First-principles data

## reaction Ru(CH3)Cp(CO)2* + O* → Ru(CH3)Cp(CO)* + CO2* on Ru(0001) precovered with 10.1 O per nm², 1.59 nm² cell
harmonic transition-state theory on RPBE//rev-vdW-DF2 results
remark: the barrier may be too high, as the path starts above the reactants' lowest state; the barrier may be too low, as DFT didn't follow the whole path; DFT didn't follow the whole path; may be too fast, as any rise to the separated fragments isn't counted
log10(kf/s⁻¹) at 200 °C, per site at unit coverages: 5.0
log10(kf/s⁻¹) at 300 °C, per site at unit coverages: 6.6
log10(kf/s⁻¹) at 400 °C, per site at unit coverages: 7.8

## reaction Ir(EtCp)(chd)* → Ir(chd)* + (EtCp)* on Ir(111) precovered with 3.7 NH per nm², 1.61 nm² cell, chd: 1,3-cyclohexadiene
harmonic transition-state theory on optB88-vdW//rev-vdW-DF2 results
remark: the same calculation in rev-vdW-DF2 missed its lab check on clean surfaces' barriers; the layer has a lower arrangement that the search missed; the search may have missed a lower arrangement of the layer; DFT didn't follow the whole path; the saddle is mainly another motion than the bond's breaking; may be too fast, as any rise to the separated fragments isn't counted
log10 k_fwd (s⁻¹) at 200 °C: 0.3
log10 k_fwd (s⁻¹) at 300 °C: 2.3
log10 k_fwd (s⁻¹) at 400 °C: 3.7

## reaction RhO(MeCp)* → RhO* + (MeCp)* on Rh(100)
harmonic transition-state theory on RPBE//rev-vdW-DF2 results
remark: a bond is so stretched that an adsorbate may be little more than its pieces
log10 k_fwd (s⁻¹) at 200 °C: 5.0
log10 k_fwd (s⁻¹) at 300 °C: 6.3
log10 k_fwd (s⁻¹) at 400 °C: 7.2

## reaction hfac* → CF3C(O)CC(CF3)O* + H* on Al/Cu-terminated θ-CuAl2(101), hfac: hexafluoroacetylacetonate
harmonic transition-state theory on r2SCAN+rVV10//rev-vdW-DF2 results
remark: the same calculation in rev-vdW-DF2 missed its lab check on barriers; the surface itself rearranges
log10 k_fwd (s⁻¹) at 200 °C: -1.3
log10 k_fwd (s⁻¹) at 300 °C: 1.3
log10 k_fwd (s⁻¹) at 400 °C: 3.1
log10(k_rev/s⁻¹) at 300 °C, per site at unit coverages: 1.9

## the reaction Mo((CH3)3CN)2Cl2* + Al* → Mo((CH3)3CN)2Cl* + AlCl* on Mo(110) precovered with 14.3 Al per nm², 1.75 nm² cell
harmonic transition-state theory on rev-vdW-DF2 results
remark: this method missed its lab check on clean surfaces' barriers; an adsorbed state may be short-lived; it may split as it lands; may be too fast, as any rise to the separated fragments isn't counted
log10(kf/s⁻¹) at 200 °C, per site at unit coverages: 8.9
log10(kf/s⁻¹) at 300 °C, per site at unit coverages: 9.6
log10(kf/s⁻¹) at 400 °C, per site at unit coverages: 10.2